[HSE06] ordered PbSnMg0.5Cd0.5Se3 (space group C2): mean interatomic distance between cadmium and its 6 nearest neighbouring atoms = 2.930 angstrom, mean interatomic distance between magnesium and its 6 nearest neighbouring atoms = 2.814 angstrom
[PBEsol] ZnCd3Hg2O6 (space group Cm): mean interatomic distance between cadmium and its 6 nearest neighbouring atoms = 2.315 angstrom, mean interatomic distance between zinc and its 6 nearest neighbouring atoms = 2.178 angstrom
[r2SCAN] Cd4PbSn3S8 (space group Pmm2): mean interatomic distance between cadmium and its 6 nearest neighbouring atoms = 2.765 angstrom
[r2SCAN] Cd5Pb3S2Se2Te4 (space group Fmmm): mean interatomic distance between cadmium and its 6 nearest neighbouring atoms = 3.002 angstrom
[r2SCAN] ordered Mg0.2Cd0.6Hg0.2O (space group Cm): mean interatomic distance between cadmium and its 6 nearest neighbouring atoms = 2.364 angstrom, mean interatomic distance between mercury and its 6 nearest neighbouring atoms = 2.424 angstrom
[r2SCAN] Sn2CdPb2SeTe4 (space group Amm2): mean interatomic distance between cadmium and its 6 nearest neighbouring atoms = 3.100 angstrom